Relaxed structures from a DFT study of a Si vacancy near the interface of Al2O3 on 4H-SiC(0001)

They can include metastable forms and reference structures, such as a clean host or a free molecule. Learned potentials proposed many of the starting structures, and made any amorphous part.

A periodic cell (Al50C75H4O81Si74), relaxed in r2SCAN:
284
Lattice="11.0974 0 0 -0.4268 11.0892 0 0.2194 0.2714 24.2736" pbc="T T T"
C 8.163 0.799 0.118
C 10.312 3.084 0.218
C 7.299 3.751 0.208
C 4.266 4.442 0.173
C 6.468 6.66 0.218
C 0.423 8.211 0.204
C 5.569 9.631 0.177
C 0.043 0.093 0.29
C 5.159 1.52 0.314
C 3.413 7.517 0.283
C 8.662 8.918 0.254
C 2.574 10.479 0.288
C 2.2 2.339 0.375
C 1.278 5.241 0.378
C 9.444 5.983 0.423
Si 6.469 0.267 0.803
Si 8.59 2.524 0.789
Si 5.592 3.274 0.84
Si 4.723 6.194 0.766
Si 6.875 8.404 0.789
Si 0.443 1.843 0.881
Si 7.714 5.455 0.9
Si 1.687 7.02 0.872
Si 3.908 9.21 0.906
Si 0.858 9.899 0.885
Si 8.984 10.685 0.853
Si 3.477 1.075 0.985
Si 2.623 4.058 1.001
Si 9.897 7.703 0.985
Si 10.69 4.744 1.052
C 6.452 0.298 2.725
C 8.583 2.526 2.724
C 5.586 3.272 2.748
C 4.719 6.23 2.708
C 6.887 8.443 2.715
C 3.458 1.059 2.829
C 0.476 1.806 2.776
C 2.602 4.027 2.847
C 7.715 5.479 2.787
C 1.733 6.971 2.781
C 9.861 7.709 2.841
C 3.876 9.207 2.782
C 0.899 9.926 2.778
C 9.005 10.669 2.755
C 10.702 4.744 2.881
Si 1.739 0.559 3.419
Si 9.853 1.306 3.393
Si 6.875 2.029 3.365
Si 3.897 2.791 3.436
Si 8.978 4.242 3.429
Si 6.002 5.001 3.386
Si 3.03 5.761 3.419
Si 8.138 7.213 3.416
Si 5.169 7.952 3.369
Si 2.174 8.695 3.42
Si 10.283 9.442 3.418
Si 7.298 10.164 3.383
Si 4.329 10.911 3.42
Si 0.894 3.513 3.462
Si 0.04 6.483 3.462
C 1.742 0.555 5.308
C 9.854 1.304 5.294
C 6.866 2.031 5.276
C 3.887 2.776 5.318
C 0.895 3.511 5.337
C 8.988 4.257 5.312
C 6.005 5.003 5.282
C 3.028 5.741 5.314
C 0.035 6.477 5.337
C 8.131 7.226 5.317
C 5.16 7.953 5.286
C 2.179 8.69 5.318
C 10.285 9.439 5.304
C 7.29 10.166 5.29
C 4.313 10.906 5.312
Si 6.443 0.306 5.929
Si 3.451 1.045 5.931
Si 0.465 1.784 5.943
Si 8.566 2.534 5.917
Si 5.599 3.277 5.912
Si 2.606 4.008 5.944
Si 10.701 4.746 5.946
Si 7.709 5.497 5.93
Si 4.737 6.23 5.931
Si 1.744 6.964 5.946
Si 9.845 7.716 5.939
Si 0.894 9.918 5.938
Si 8.999 10.662 5.918
Si 6.848 8.458 5.958
Si 3.89 9.182 5.953
C 6.437 0.315 7.834
C 3.452 1.035 7.81
C 0.469 1.776 7.829
C 8.564 2.543 7.793
C 5.605 3.287 7.79
C 2.607 3.993 7.831
C 10.702 4.74 7.826
C 7.717 5.506 7.814
C 4.737 6.225 7.82
C 1.737 6.946 7.823
C 9.841 7.716 7.819
C 0.893 9.903 7.822
C 8.995 10.656 7.795
C 6.829 8.47 7.875
C 3.886 9.181 7.864
Si 8.149 0.814 8.414
Si 5.167 1.563 8.41
Si 10.271 3.007 8.439
Si 7.302 3.79 8.447
Si 4.319 4.495 8.446
Si 10.704 11.13 8.439
Si 2.187 2.261 8.467
Si 1.318 5.213 8.457
Si 9.424 5.993 8.451
Si 6.439 6.725 8.485
Si 3.441 7.433 8.45
Si 0.456 8.174 8.458
Si 8.55 8.942 8.469
Si 2.591 10.406 8.469
Si 5.567 9.732 8.591
C 8.305 0.86 10.241
C 5.055 1.696 10.228
C 10.265 2.991 10.323
C 4.32 4.478 10.345
C 9.445 5.999 10.325
C 3.39 7.351 10.326
C 10.709 11.102 10.321
C 2.201 2.232 10.39
C 7.316 3.818 10.365
C 1.313 5.16 10.355
C 6.441 6.707 10.378
C 0.462 8.143 10.355
C 8.537 8.934 10.354
C 2.585 10.383 10.378
C 5.467 9.607 10.637
Si 0.458 1.746 10.909
Si 8.537 2.537 10.912
Si 5.637 3.279 10.932
Si 10.686 4.72 10.942
Si 8.974 10.647 10.928
Si 3.539 0.999 10.985
Si 2.621 3.963 10.954
Si 7.781 5.544 11.049
Si 4.733 6.2 10.958
Si 1.704 6.86 10.969
Si 9.836 7.718 10.975
Si 3.753 9.025 10.963
Si 0.871 9.868 10.959
Si 6.845 8.412 11.089
O 5.309 10.682 11.684
H 0.459 1.698 12.387
O 10.623 4.68 12.529
H 4.68 6.186 12.45
O 8.414 2.503 12.57
O 5.638 3.178 12.602
O 2.783 3.972 12.638
O 1.77 6.79 12.634
O 9.739 7.888 12.631
O 3.529 8.982 12.614
O 0.812 9.681 12.606
O 9.046 10.75 12.558
O 3.757 1.077 12.667
O 8.037 5.668 12.689
O 6.906 8.241 12.68
Al 4.213 10.565 13.243
Al 4.025 2.878 13.581
Al 8.152 7.427 13.594
Al 9.558 1.085 13.726
Al 9.377 4.191 13.659
Al 1.962 8.423 13.66
Al 10.173 9.455 13.691
Al 6.934 2.533 13.827
Al 2.546 5.407 13.917
O 10.305 2.662 14.149
O 10.491 11.162 14.399
O 7.89 1.043 14.499
O 2.691 10.115 14.538
O 7.791 3.842 14.649
O 8.708 8.94 14.625
O 5.232 2.052 14.666
O 3.94 4.402 14.729
O 2.854 7.062 14.722
O 2.069 1.721 14.819
O 0.443 8.718 14.774
Al 1.122 11.089 14.822
O 5.169 10.41 14.909
Al 0.712 2.82 15.038
O 1.269 4.56 14.963
O 9.79 5.312 15.051
O 7.632 6.851 15.263
Al 6.645 11.165 15.682
Al 7.983 5.194 15.774
Al 0.165 5.522 15.985
Al 3.836 9.622 15.952
Al 4.75 1.441 16.231
Al 8.152 8.416 16.223
Al 4.461 4.427 16.413
Al 2.861 7.181 16.475
O 10.99 2.401 16.627
Al 0.384 8.63 16.601
O 0.624 10.7 16.574
O 1.001 6.904 16.669
O 6.25 4.399 16.77
O 4.561 8.025 16.77
O 2.338 8.903 16.808
O 7.33 10.033 16.849
O 6.414 1.366 16.861
O 3.528 11.123 16.923
O 4.064 2.809 17.144
O 9.706 8.486 17.154
O 8.924 5.098 17.337
O 3.28 5.562 17.271
Al 0.273 0.949 17.54
O 0.367 4.712 17.632
Al 6.862 2.94 17.681
Al 10.062 3.582 17.747
O 7.301 7.47 17.72
Al 1.98 10.464 17.791
O 8.549 2.635 18.057
Al 5.63 7.798 18.178
O 1.895 1.112 18.333
Al 1.888 5.208 18.406
Al 8.661 6.517 18.369
O 9.69 11.239 18.525
Al 3.291 2.157 18.592
O 0.593 9.091 18.592
Al 7.112 10.337 18.645
O 5.547 9.494 18.876
Al 9.911 9.117 18.971
O 10.642 2.635 19.232
O 2.382 3.587 19.21
O 6.176 3.47 19.348
O 2.721 10.008 19.3
Al 9.165 1.471 19.381
O 9.831 7.279 19.433
O 7.377 0.835 19.523
O 4.614 1.201 19.459
O 5.357 6.478 19.497
O 8.188 9.342 19.587
O 1.696 6.465 19.68
Al 4.319 10.481 19.669
O 8.139 5.539 19.764
Al 1.787 8.453 19.814
Al 6.479 5.134 19.927
Al 1.013 2.872 20.119
Al 5.926 2.064 20.447
O 3.377 8.154 20.608
Al 9.434 6.314 20.927
O 10.203 9.722 20.936
O 1.522 1.386 21.026
Al 4.425 6.909 21.042
O 9.618 1.174 21.189
O 0.672 4.211 21.187
Al 1.507 5.842 21.428
Al 8.51 9.21 21.39
O 4.508 10.349 21.433
Al 11.16 0.28 21.481
O 1.364 9.132 21.503
O 4.421 2.572 21.592
O 3.422 5.489 21.595
O 11.025 6.871 21.738
O 8.273 7.422 21.705
O 7.207 2.354 21.785
O 6.443 5.163 21.77
O 5.719 7.897 21.849
O 9.246 4.714 22.016
Al 3.021 9.349 22.045
O 7.262 10.381 21.956
Al 2.985 1.455 22.124
Al 8.263 0.959 22.376
Al 7.653 3.975 22.515
Al -0.006 8.551 22.523
Al 5.75 9.617 22.484
Al 3.936 4.082 22.612
Al 6.877 6.804 22.563
Al 10.84 4.226 22.737
O 2.754 10.976 23.035
O 0.387 0.37 23.137
O 3.504 8.057 23.129
O 9.361 9.172 23.109
O 2.602 2.832 23.172
O 1.228 5.274 23.22
H 5.353 1.781 23.493
H 9.716 6.304 23.61

A periodic cell (Al50C75H4O81Si74, charge -4), relaxed in r2SCAN:
284
Lattice="11.0974 0 0 -0.4268 11.0892 0 0.2194 0.2714 24.2736" pbc="T T T"
C 8.167 0.784 0.112
C 10.319 3.069 0.207
C 7.305 3.735 0.193
C 4.274 4.428 0.162
C 6.475 6.645 0.203
C 0.424 8.191 0.204
C 8.665 8.899 0.249
C 5.572 9.616 0.17
C 0.043 0.077 0.285
C 5.167 1.507 0.305
C 3.416 7.51 0.272
C 2.575 10.469 0.27
C 2.205 2.326 0.369
C 1.285 5.226 0.364
C 9.454 5.967 0.414
Si 6.476 0.254 0.804
Si 8.599 2.51 0.785
Si 5.602 3.261 0.84
Si 4.732 6.182 0.763
Si 6.882 8.39 0.786
Si 0.452 1.829 0.881
Si 7.723 5.438 0.892
Si 1.696 7.005 0.87
Si 3.913 9.2 0.902
Si 0.865 9.886 0.88
Si 8.991 10.67 0.855
Si 3.484 1.063 0.978
Si 2.632 4.045 0.998
Si 10.702 4.729 1.047
Si 9.904 7.688 0.991
C 6.475 0.291 2.713
C 8.608 2.516 2.71
C 5.609 3.265 2.739
C 4.741 6.221 2.696
C 6.911 8.431 2.7
C 9.029 10.66 2.744
C 3.479 1.054 2.816
C 0.499 1.798 2.768
C 2.626 4.021 2.839
C 7.738 5.465 2.771
C 1.758 6.961 2.769
C 9.889 7.698 2.834
C 3.896 9.202 2.768
C 0.922 9.919 2.764
C 10.728 4.734 2.872
Si 1.765 0.553 3.427
Si 9.878 1.297 3.4
Si 6.902 2.024 3.371
Si 3.923 2.784 3.444
Si 9.006 4.231 3.434
Si 6.027 4.994 3.394
Si 3.058 5.754 3.426
Si 8.168 7.197 3.41
Si 5.193 7.945 3.368
Si 2.196 8.688 3.42
Si 10.31 9.434 3.423
Si 7.324 10.158 3.384
Si 4.353 10.907 3.423
Si 0.921 3.505 3.47
Si 0.072 6.472 3.469
C 1.782 0.554 5.303
C 9.895 1.301 5.285
C 6.907 2.034 5.259
C 3.927 2.777 5.315
C 0.938 3.506 5.336
C 9.032 4.25 5.303
C 6.042 5.002 5.28
C 3.07 5.741 5.311
C 0.086 6.47 5.334
C 8.184 7.209 5.285
C 5.199 7.952 5.265
C 2.212 8.687 5.298
C 10.327 9.435 5.293
C 7.333 10.164 5.263
C 4.351 10.909 5.291
Si 6.488 0.311 5.945
Si 8.605 2.526 5.939
Si 5.644 3.272 5.94
Si 7.755 5.489 5.938
Si 9.893 7.711 5.941
Si 6.909 8.447 5.931
Si 3.924 9.188 5.946
Si 9.037 10.66 5.931
Si 3.498 1.044 5.953
Si 0.504 1.779 5.965
Si 2.651 4.008 5.964
Si 10.746 4.741 5.962
Si 4.779 6.238 5.951
Si 1.796 6.968 5.968
Si 0.936 9.918 5.954
C 6.495 0.314 7.787
C 3.506 1.046 7.809
C 0.521 1.78 7.836
C 8.616 2.538 7.791
C 5.66 3.285 7.799
C 2.663 4.006 7.837
C 10.763 4.742 7.828
C 7.776 5.499 7.803
C 4.788 6.244 7.829
C 1.811 6.962 7.839
C 9.909 7.712 7.803
C 6.922 8.447 7.785
C 3.928 9.196 7.81
C 0.95 9.912 7.824
C 9.052 10.658 7.781
Si 8.612 8.952 8.444
Si 8.192 0.801 8.49
Si 5.234 1.545 8.498
Si 2.248 2.27 8.489
Si 10.316 3.003 8.469
Si 7.361 3.777 8.463
Si 4.385 4.504 8.476
Si 1.379 5.234 8.477
Si 9.48 5.994 8.451
Si 6.506 6.735 8.479
Si 3.523 7.491 8.506
Si 0.518 8.186 8.466
Si 5.653 9.687 8.516
Si 2.663 10.426 8.484
Si -0.345 11.132 8.472
C 8.361 0.847 10.247
C 5.128 1.68 10.262
C 10.338 3.037 10.341
C 9.506 6.011 10.313
C 8.626 8.951 10.31
C 5.628 9.52 10.277
C -0.291 11.099 10.348
C 2.228 2.286 10.395
C 7.386 3.795 10.364
C 4.382 4.541 10.362
C 1.387 5.225 10.369
C 6.535 6.688 10.352
C 3.486 7.486 10.41
C 0.528 8.165 10.352
C 2.67 10.441 10.388
Si 0.512 1.765 10.91
Si 8.605 2.466 10.883
Si 5.678 3.241 10.899
Si 2.684 4.012 10.945
Si 10.753 4.75 10.948
Si 9.885 7.74 10.944
Si 9.011 10.701 10.9
Si 3.611 1.097 10.961
Si 7.83 5.524 11.022
Si 4.815 6.262 10.961
Si 1.805 6.936 10.975
Si 6.888 8.47 10.964
Si 4.028 9.252 10.972
Si 0.978 9.88 10.975
H 0.546 1.7 12.385
O 10.654 4.742 12.539
H 4.787 6.225 12.457
O 8.545 2.491 12.584
O 5.711 3.247 12.596
O 2.812 4.043 12.64
O 9.75 7.896 12.604
O 6.928 8.28 12.575
O 4.016 9.46 12.622
O 0.891 9.603 12.623
O 9.131 10.753 12.559
O 3.808 1.203 12.683
O 8.054 5.687 12.665
O 1.839 6.86 12.657
Al 4.541 10.977 13.37
O 6.558 0.608 13.528
Al 4.157 3.055 13.54
Al 8.124 7.424 13.51
Al 9.408 4.094 13.61
Al 7.005 2.358 13.72
Al 10.125 9.448 13.656
Al 9.685 1.079 13.776
Al 1.801 8.416 13.79
Al 2.539 5.469 13.912
O 10.478 2.666 14.084
O 10.581 11.096 14.389
O 7.788 3.781 14.589
O 8.643 8.948 14.58
O 3.954 4.573 14.697
O 2.489 9.945 14.698
O 5.081 2.278 14.824
O 2.754 7.101 14.792
O 0.267 8.551 14.802
Al 1.129 11.094 14.923
O 8.413 1.161 14.979
O 1.302 4.573 15.01
O 9.787 5.231 15.039
O 2.059 1.678 15.053
Al 0.76 2.834 15.099
O 7.632 6.83 15.219
O 4.879 10.63 15.256
Al 6.667 11.239 15.439
Al 7.987 5.15 15.681
Al 0.131 5.491 15.988
Al 3.65 9.624 16.085
Al 4.707 1.292 16.206
Al 8.075 8.424 16.161
Al 4.448 4.319 16.357
Al 2.798 7.134 16.538
O 10.915 2.407 16.64
Al 0.291 8.579 16.602
O 0.506 10.62 16.639
O 0.926 6.863 16.738
O 7.216 10 16.744
O 6.218 4.39 16.768
O 4.461 8.009 16.805
O 6.364 1.329 16.884
O 2.232 8.836 16.991
O 3.311 11.137 17.118
O 4.025 2.747 17.155
O 9.616 8.46 17.165
O 8.889 5.102 17.303
O 3.241 5.502 17.281
Al 0.136 0.915 17.49
Al 6.793 2.904 17.615
Al 9.985 3.577 17.743
O 0.321 4.671 17.651
O 7.232 7.454 17.696
Al 1.797 10.418 17.932
O 8.469 2.655 18.09
Al 5.577 7.795 18.157
Al 8.611 6.522 18.316
O 1.698 1.1 18.416
Al 1.859 5.141 18.393
Al 3.207 2.053 18.518
Al 7.031 10.366 18.523
O 9.555 11.241 18.502
O 0.491 9.093 18.678
O 5.47 9.498 18.846
Al 9.806 9.12 18.957
O 2.345 3.525 19.194
O 10.538 2.652 19.271
O 6.129 3.449 19.338
Al 9.078 1.483 19.382
O 9.757 7.284 19.425
O 2.598 10.027 19.445
O 7.295 0.825 19.539
O 4.527 1.18 19.499
O 5.325 6.463 19.492
O 8.085 9.362 19.554
Al 4.243 10.472 19.648
O 8.103 5.528 19.733
O 1.648 6.411 19.679
Al 1.708 8.4 19.838
Al 6.446 5.105 19.883
Al 0.968 2.807 20.069
Al 5.9 2.031 20.404
O 3.32 8.104 20.598
Al 9.386 6.292 20.892
O 10.136 9.724 20.913
Al 4.399 6.881 21.021
O 1.475 1.363 21.05
O 9.57 1.155 21.193
O 0.671 4.151 21.186
Al 1.484 5.787 21.408
Al 8.458 9.2 21.35
O 4.483 10.299 21.417
Al 11.11 0.262 21.481
O 1.308 9.059 21.54
O 4.415 2.555 21.606
O 3.408 5.462 21.59
O 10.979 6.821 21.724
O 8.239 7.409 21.683
O 7.178 2.333 21.781
O 6.427 5.141 21.75
O 5.69 7.865 21.839
O 9.224 4.689 21.997
Al 2.982 9.331 22.015
O 7.231 10.356 21.97
Al 2.966 1.45 22.098
Al 8.227 0.939 22.376
Al 7.632 3.952 22.496
Al 6.854 6.777 22.546
Al -0.046 8.488 22.545
Al 5.713 9.585 22.479
Al 3.936 4.059 22.605
Al 10.825 4.203 22.718
O 2.732 10.968 23.012
O 0.351 0.339 23.133
O 3.507 8.068 23.121
O 9.345 9.128 23.099
O 2.593 2.821 23.166
O 1.216 5.264 23.206
H 5.361 1.772 23.485
H 9.728 6.285 23.6

A periodic cell (Al50C75H4O81Si74, charge -4), relaxed in r2SCAN:
284
Lattice="11.0974 0 0 -0.4268 11.0892 0 0.2194 0.2714 24.2736" pbc="T T T"
C 8.186 0.769 0.137
C 10.343 3.09 0.221
C 7.316 3.715 0.23
C 4.285 4.423 0.159
C 6.49 6.642 0.188
C 0.463 8.201 0.163
C 5.601 9.593 0.233
C 2.647 10.336 0.25
C 0.04 0.105 0.302
C 5.185 1.483 0.293
C 2.228 2.301 0.339
C 3.475 7.509 0.29
C 8.684 8.895 0.283
C 1.309 5.234 0.391
C 9.471 5.967 0.427
Si 6.496 0.237 0.8
Si 8.623 2.497 0.786
Si 5.603 3.235 0.828
Si 4.754 6.174 0.756
Si 6.901 8.383 0.803
Si 0.932 9.907 0.826
Si 3.483 0.952 0.867
Si 0.471 1.839 0.877
Si 7.736 5.431 0.879
Si 1.736 7.013 0.851
Si 9.011 10.668 0.888
Si 2.65 4.021 0.984
Si 9.937 7.691 0.97
Si 3.928 9.199 0.964
Si 10.72 4.732 1.058
C 6.478 0.284 2.728
C 8.618 2.509 2.726
C 5.61 3.252 2.74
C 4.754 6.208 2.706
C 6.922 8.414 2.729
C 3.48 1.034 2.771
C 0.506 1.799 2.779
C 2.631 4.01 2.837
C 7.744 5.459 2.775
C 1.773 6.966 2.768
C 9.907 7.693 2.833
C 3.92 9.178 2.83
C 0.91 9.917 2.755
C 9.024 10.65 2.781
C 10.736 4.735 2.889
Si 1.775 0.544 3.397
Si 9.886 1.29 3.397
Si 6.905 2.014 3.357
Si 3.92 2.756 3.41
Si 9.011 4.226 3.425
Si 6.031 4.979 3.382
Si 3.065 5.747 3.408
Si 8.183 7.189 3.402
Si 5.204 7.929 3.38
Si 2.199 8.693 3.411
Si 10.316 9.431 3.415
Si 7.321 10.148 3.385
Si 4.35 10.903 3.409
Si 0.927 3.5 3.462
Si 0.085 6.473 3.459
C 1.778 0.548 5.298
C 9.89 1.296 5.296
C 6.903 2.029 5.265
C 3.919 2.767 5.306
C 0.932 3.504 5.34
C 9.028 4.246 5.31
C 6.04 4.993 5.284
C 3.064 5.736 5.309
C 0.084 6.468 5.338
C 8.186 7.201 5.294
C 5.2 7.938 5.286
C 2.201 8.683 5.307
C 10.32 9.428 5.304
C 7.325 10.156 5.28
C 4.344 10.908 5.298
Si 6.479 0.306 5.917
Si 3.488 1.04 5.932
Si 0.501 1.773 5.945
Si 8.6 2.524 5.925
Si 5.633 3.265 5.919
Si 2.644 4.003 5.943
Si 7.75 5.483 5.929
Si 4.772 6.227 5.938
Si 9.89 7.705 5.936
Si 6.906 8.435 5.921
Si 3.915 9.18 5.925
Si 0.927 9.914 5.942
Si 9.034 10.654 5.92
Si 10.742 4.739 5.951
Si 1.789 6.963 5.957
C 6.481 0.312 7.791
C 3.489 1.043 7.808
C 0.508 1.775 7.829
C 8.601 2.538 7.795
C 5.642 3.279 7.798
C 2.645 4.004 7.829
C 10.746 4.742 7.831
C 7.76 5.495 7.811
C 4.772 6.234 7.825
C 1.792 6.957 7.843
C 9.892 7.708 7.813
C 6.909 8.441 7.79
C 3.909 9.189 7.809
C 0.932 9.908 7.828
C 9.039 10.655 7.789
Si 8.185 0.803 8.448
Si 10.309 3.004 8.449
Si 8.601 8.944 8.446
Si 5.211 1.543 8.451
Si 2.226 2.273 8.467
Si 7.341 3.779 8.463
Si 4.36 4.5 8.457
Si 1.359 5.23 8.475
Si 9.464 5.991 8.459
Si 6.485 6.728 8.465
Si 3.5 7.475 8.486
Si 0.499 8.182 8.469
Si 5.631 9.678 8.458
Si 2.637 10.42 8.472
Si 10.742 11.131 8.463
C 8.336 0.851 10.239
C 5.096 1.678 10.256
C 10.317 3.013 10.322
C 4.353 4.518 10.344
C 9.48 6.009 10.331
C 6.493 6.714 10.343
C 8.604 8.946 10.324
C 5.596 9.519 10.257
C 2.219 2.288 10.375
C 7.358 3.81 10.38
C 1.355 5.22 10.38
C 3.477 7.477 10.396
C 0.499 8.163 10.363
C 2.627 10.434 10.383
C 10.766 11.109 10.353
Si 0.494 1.766 10.916
Si 8.585 2.491 10.91
Si 8.988 10.673 10.934
Si 3.545 1.075 10.993
Si 5.659 3.269 10.951
Si 2.655 4.013 10.956
Si 10.713 4.736 10.967
Si 7.8 5.551 11.045
Si 4.791 6.251 10.962
Si 1.777 6.935 10.987
Si 9.865 7.731 10.98
Si 6.892 8.476 10.999
Si 3.971 9.247 10.983
Si 0.937 9.871 10.996
H 0.528 1.731 12.392
H 4.765 6.211 12.453
O 8.55 2.478 12.578
O 5.625 3.32 12.61
O 2.783 4.04 12.64
O 10.576 4.669 12.552
O 9.717 7.889 12.635
O 6.904 8.308 12.597
O 4.018 9.463 12.6
O 0.88 9.608 12.637
O 9.086 10.718 12.576
O 3.697 1.199 12.665
O 7.971 5.735 12.672
O 1.817 6.863 12.656
O 6.406 0.755 12.865
Al 4.592 10.991 13.346
Al 4.092 2.985 13.558
Al 8.058 7.417 13.579
Al 6.931 2.235 13.678
Al 9.365 4.021 13.674
Al 10.095 9.388 13.742
Al 9.6 1.014 13.804
Al 1.822 8.409 13.806
Al 2.533 5.428 13.948
O 10.395 2.586 14.166
O 10.521 11.056 14.427
O 7.735 3.721 14.563
O 2.544 9.955 14.645
O 5.071 2.09 14.741
O 3.911 4.463 14.74
O 8.612 8.89 14.657
O 8.11 1.041 14.785
O 2.803 7.074 14.766
O 0.297 8.531 14.827
Al 1.124 11.065 14.904
O 2.03 1.669 14.982
O 1.251 4.562 14.983
Al 0.726 2.814 15.127
O 9.731 5.191 15.066
O 5.106 10.519 15.125
O 7.557 6.793 15.262
Al 7.861 5.089 15.699
Al 6.668 11.197 15.815
Al 0.098 5.509 15.969
Al 3.772 9.616 15.999
Al 4.655 1.379 16.26
Al 8.049 8.366 16.278
Al 4.41 4.372 16.426
Al 2.889 7.177 16.522
O 0.561 10.605 16.62
O 10.96 2.408 16.682
O 6.192 4.34 16.716
O 1.012 6.824 16.739
Al 0.354 8.563 16.661
O 4.541 8.053 16.772
O 6.302 1.332 16.928
O 2.291 8.847 16.92
O 7.333 10.014 16.941
O 3.396 11.095 16.984
O 3.998 2.779 17.199
O 9.655 8.414 17.164
O 8.739 5.054 17.31
O 3.262 5.548 17.267
Al 0.218 0.903 17.503
Al 6.798 2.899 17.637
O 0.217 4.723 17.612
Al 9.902 3.589 17.713
O 7.165 7.497 17.808
O 8.465 2.538 17.943
Al 1.911 10.438 17.87
O 1.806 1.087 18.34
Al 1.768 5.292 18.309
Al 8.475 6.429 18.387
Al 5.384 7.817 18.363
O 10.064 0.235 18.503
Al 3.17 2.162 18.631
O 0.558 8.978 18.624
Al 7.134 10.313 18.735
Al 9.908 8.905 18.964
O 5.549 9.575 18.993
O 2.237 3.655 19.104
O 10.361 2.874 19.32
O 6.167 3.363 19.324
Al 9.134 1.485 19.404
O 9.733 7.149 19.407
O 2.573 10.04 19.435
O 5.463 6.252 19.485
O 7.348 0.828 19.582
O 4.502 1.145 19.555
O 1.609 6.468 19.647
O 3.731 7.912 19.59
Al 1.95 8.337 19.712
O 8.313 9.387 19.675
O 8.141 5.38 19.794
Al 4.2 10.399 19.82
Al 0.792 3.175 20.032
Al 6.495 4.962 19.986
Al 5.935 1.972 20.421
Al 4.395 6.882 20.815
O 1.264 1.798 20.937
Al 9.358 6.22 20.933
O 9.631 0.998 21.141
O 10.438 9.621 21.111
O 0.604 4.45 21.168
Al 1.451 6.073 21.447
Al 0.304 0.304 21.534
O 4.36 2.671 21.514
Al 8.57 9.203 21.475
O 3.385 5.604 21.59
O 1.739 8.363 21.555
O 4.328 10.255 21.602
O 8.214 7.388 21.67
O 5.647 7.799 21.735
Al 2.802 1.606 21.84
O 7.202 2.27 21.808
O 6.442 5.052 21.813
O 10.85 6.812 21.784
O 7.194 10.269 22.008
O 1.787 11.031 21.963
O 9.206 4.652 22.063
Al 8.32 0.849 22.37
Al 0.04 8.464 22.442
Al 7.648 3.88 22.549
Al 6.817 6.747 22.507
Al 5.615 9.464 22.549
Al 3.902 4.14 22.57
Al 2.784 9.7 22.584
Al 10.85 4.292 22.737
O 2.589 2.833 23.14
O 11.046 0.551 23.197
O 1.246 5.333 23.233
O 3.714 8.241 23.175
O 9.356 9.087 23.154
H 5.395 1.747 23.471
H 9.742 6.298 23.614
